First-principles data

orthorhombic Sb2Se3 (Pnma), Cu_i center by r²SCAN+rVV10 with HSE06 band edges (remark: a lower state may be missing) → lowest value of q among the stable charge states -1 e
Zn2SnO4 (P4122), interstitial Ar by r²SCAN with HSE06 band edges (remark: the carriers may be the host's own; a lower state may be missing; a further charge may be stable) → lowest value of q among the stable charge states 0.00 e
cubic ordered AlSb0.125As0.875 (F-43m), Ru_i center, chemically ordered alloy by DD-RSH-CAM (remark: a lower state may be missing; this method missed its lab check) → lowest value of q among the stable charge states 0.00 e
luzonite Ga3AlAs4 (P-43m), Pt on Al's site, an ordered alloy by r²SCAN with HSE06 band edges → lowest value of q among the stable charge states -2 e
InAl3As4 (P-43m), Nb on Al's site, an ordered alloy by HSE06 hybrid DFT → lowest value of q among the stable charge states -1 e
In3AlAs4 (P-43m), Ir on Al's site, an ordered alloy by r²SCAN+rVV10 with HSE06 band edges (remark: a charge may not be stable) → lowest value of q among the stable charge states -1 e
cubic ordered Ga0.75Al0.25P (P-43m), Sr_Al center, chemically ordered alloy by HSE06 hybrid DFT (remark: not checked against measurements) → lowest value of q among the stable charge states -1 e
monoclinic As2Se3, Co_i center by r²SCAN+rVV10 with HSE06 band edges (remark: a lower state may be missing; a further charge may be stable; a charge may not be stable) → lowest value of q among the stable charge states -2 e
zinc blende BP (F-43m), Sc_B center by DD-RSH-CAM → lowest value of q among the stable charge states 0.00 e
cubic Dy2O3, Au_i center by HSE06 hybrid DFT (remark: a lower state may be missing; the carriers may be the host's own; a further charge may be stable; this method missed its lab check) → lowest value of q among the stable charge states -1 e
HfO2 (Pca21), interstitial Al by r²SCAN with HSE06 band edges (remark: a lower state may be missing; a further charge may be stable) → lowest value of q among the stable charge states -3 e
cubic ordered ZnSe0.25S0.75 (P-43m), Pd_i center, chemically ordered alloy by HSE06 hybrid DFT (remark: a lower state may be missing; this method missed its lab check) → lowest value of q among the stable charge states 0.00 e